Computed values

nickel monoaluminide (NiAl) in #221, adsorbed N* on the (110) facet, (5 4 -1) vicinal slab (unreconstructed, steps ∥ [1-11], terrace width 10.5 Å), mid-terrace N, one N per 9.9 Å step length, bonds: 2×Al (terrace), 2×Ni (terrace) | r2SCAN+rVV10 on rescaled PBEsol geometries (remark: not checked against measurements) | relative energy ΔE with respect to the most favorable terrace site 0.07 eV
copper (Cu) in #225, adsorbed B* on the (111) facet, unreconstructed vicinal (557), A steps (close-packed, square microfacet), 12.4 Å terraces, B at the step, one per 7.6 Å of step, bonded to 2 step-foot and 2 step-edge Cu | DFT (PBEsol) (remark: not checked against measurements) | relative energy ΔE with respect to the most favorable terrace site -1.17 eV
molybdenum (Mo) in #229, adsorbed S* on the (110) facet, (5 4 -1) vicinal, unreconstructed, [1-11] step direction, terrace width 11.5 Å, 1 S/8.1 Å of step, S at step with 1 Mo(terrace) + 1 Mo(edge) + 2 Mo(foot) neighbours | DFT (PBEsol) (remark: not checked against measurements) | relative energy ΔE with respect to the most favorable terrace site 0.09 eV
Rh in Fm-3m, adsorbed atomic Cl on the (111) surface, unreconstructed, with the B step (close-packed, with a triangular microfacet), on the vicinal (332) surface with terraces 12.3 Å wide, one Cl per 8.0 Å of step, with Cl in the terrace's middle, in an hcp hollow, bonded to 3 Rh of the terrace | DFT (PBEsol) (remark: not checked against measurements) | relative energy ΔE with respect to the most favorable terrace site 0.11 eV
titanium(III) nitride (TiN) in #225, adsorbed Cu* on the (100) facet, unreconstructed (501), [010]-oriented steps, w = 10.5 Å, step-site Cu at 1 per 8.4 Å of step, coordination 1 N(edge) + 1 N(foot) + 1 Ti(subsurface) + 2 Ti(edge) | RPBE on rescaled PBEsol geometries (remark: not checked against measurements) | relative energy ΔE with respect to the most favorable terrace site -0.84 eV
Al in Fm-3m, adsorbed atomic O on the (111) surface, unreconstructed, with the B step (close-packed, with a triangular microfacet), on the vicinal (332) surface with terraces 13.1 Å wide, one O per 8.5 Å of step, with O at the step, in an fcc hollow, bonded to 2 Al of the step's edge and 1 Al of the terrace | RPBE on rescaled PBEsol geometries (remark: not checked against measurements) | relative energy ΔE with respect to the most favorable terrace site 0.02 eV